Simulation summary

orthorhombic InSc3Mg [Cmcm], (001)-oriented surface, t_film = 7.0 Å; vdW-DF-cx; density of states within about 0.2 eV of the Fermi energy: 1.323 states/eV per atom
Cu3Sn2Bi [P63/mmc], (10-10) surface, 10.9 Å film; MACE-MPA-0 (machine-learned potential); E_surf: 0.57 J/m2
orthorhombic ordered ZrBr0.5Cl2.5 [Amm2], selenium on the chlorine site (Se_Cl) (site 1 of 3), 1 out of 20; r²SCAN+D3(BJ); a-axis length: 6.080 Å; lattice constant b: 10.99 Å; unit cell dimension c: 6.544 Å; average bond length at the dopant site (2 nearest neighbors): 2.556 Å; volumetric strain based on volume per atom: 0.173 %
Cu3TaS3Te [R3m], Zn substituting for Cu, 1 in 12; HSE06; calculated maximum gap around the Fermi energy: 2.009 eV; calculated E_LUMO − E_HOMO: 0.000 eV
SnSb3Te6, selenium on the tellurium site (Se_Te) (site 3 of 6) in a sheet, 1 out of 12; vdW-DF-cx; density of states within about 0.4 eV of the Fermi energy: 0.374 states/eV per atom
orthorhombic MoWS3Se [Pmn2_1], isolated sheet, layer number N = 1; HSE06+D3 (remark: doubtful); electron affinity: 3.96 eV
CaAu4Cd2 [I4/mmm], Pd substituting for Au, 1 in 16; r2SCAN; ΔE_sub: -0.13 eV
cubic PdRb2F6 [Fm-3m], (111)-oriented surface, t_film = 9.9 Å; r²SCAN+D3(BJ)-ATM; electron affinity: 4.52 eV
orthorhombic sodium peroxide [Cmce], (110)-oriented surface, t_film = 8.6 Å; PBEsol+D3; valence band maximum below the vacuum level: 2.82 eV
tetragonal TaTi8 [I4/mmm]; r²SCAN+D3(BJ); average volume per atom: 17.1 Å³ per atom
trigonal Al3InAs2Sb2 [P3m1], (11-20)-oriented surface, t_film = 10.6 Å; r2SCAN; electron affinity: 3.83 eV
monoclinic Bi2MnMgS4Br2 [C2/m]; r²SCAN+SOC (remark: not the ground state); maximum local spin moment: 4.441 μB; largest single-atom μ_orb (magnitude): 0.003 μB
monoclinic Ga2SeTe2 [Cc], (010)-oriented surface, t_film = 14.0 Å; HSE06; valence band maximum below the vacuum level: 5.59 eV
monoclinic HgPb3Sn2Se6 [C2/m]; r2SCAN; crystallographic density D_x: 7.603 g/cm³; avg. NN distance r_NN: 2.938 Å; a-axis length: 7.453 Å; lattice constant b: 12.75 Å; unit cell dimension c: 7.489 Å; lattice angle β of the conventional cell: 109.7 deg
Zr3S2Se4, isolated sheet; r2SCAN; electron affinity: 5.15 eV
tetragonal Sn3Cu2AuNi6 [I4/mmm], neutral hydrogen at an interstitial site (H_i), 24 atoms/cell; r2SCAN; density of states within about 0.4 eV of the Fermi energy: 0.497 states/eV per atom
trigonal molybdenum mononitride [P31c]; MS0; density of states within about 0.4 eV of the Fermi energy: 0.380 states/eV per atom
cubic CoRb3H6 [Fm-3m], (110)-oriented surface, t_film = 8.9 Å; HISS+SOC; electron affinity: 1.54 eV
triclinic CuLi5O4 [P-1], (100)-oriented surface, t_film = 6.6 Å; PBEsol+U+D3(BJ) (remark: doubtful: it includes the strain energy of another functional's geometry); E_surf: 1.19 J/m2
O1-NiO2 [P-3m1], Zn substituting for Ni, 16.7% Zn; RS-DDH; calculated E_LUMO − E_HOMO: 0.787 eV; net spin magnetic moment per cell: 2 μB; maximum local spin moment: 0.300 μB
Sr2CrN3 [P-1], (001) surface, 6.0 Å film; TASK; electron affinity: 0.94 eV
cubic AlRuMnTi [F-43m]; rev-vdW-DF2; density of states within about 0.2 eV of the Fermi energy: 1.028 states/eV per atom; mean Fermi velocity ⟨v_F⟩: 1.756 10⁵ m/s; spin polarization around the Fermi energy: -88.14 %; maximum local spin moment: 1.935 μB
TiP2O6F2 [P-3]; rVV10; calculated smallest direct gap: 3.103 eV
hexagonal MnLa4OS6 [P6_3mc]; PBEsol+DMFT (remark: not the ground state); largest screened d-shell local moment in the paramagnetic phase: 4.751 μB; largest unscreened (instantaneous) d-shell local moment: 4.778 μB
ScNi2B2C [I4/mmm]; r2SCAN; density of states within about 0.2 eV of the Fermi energy: 0.511 states/eV per atom
Sc6Cu5Zn [Cmmm], Hf substituting for Sc (next to 7 Cu, 6 Sc and 1 Zn), 1 in 18; SOGGA (remark: doubtful: it includes the strain energy of another functional's geometry); ΔE_sub: 0.36 eV
monoclinic Sc6O3N2 [C2/m]; SevenNet-l3i5 (machine-learned potential); polycrystalline transverse sound velocity: 4.350 km s⁻¹; Θ_D (elastic): 622.9 K
tetragonal GaTi3C [P4/mbm]; LDA; density of states within about 0.2 eV of the Fermi energy: 0.634 states/eV per atom
orthorhombic SnMg2GeN4 [Pmn2_1], indium on the tin site (In_Sn), 1 out of 4; WC; calculated maximum gap around the Fermi energy: 1.431 eV; calculated E_LUMO − E_HOMO: 0.000 eV
GaCuAu4, (010) thin film, ~11 Å thick ({001} of the parent tetragonal lattice), outermost Au replaced by Ag; HSEsol (remark: doubtful); density of states within about 0.2 eV of the Fermi energy: 0.303 states/eV per atom
hexagonal SnIrLu [P-62m]; BEEF-vdW (remark: doubtful: it includes the strain energy of another functional's geometry); formation energy: -0.77 eV atom⁻¹
rhombohedral Al3InP2As2 [R3m], (11-20)-oriented surface, t_film = 10.0 Å; r²SCAN+SOC (remark: doubtful: it includes the strain energy of another functional's geometry); E_surf: 0.83 J/m2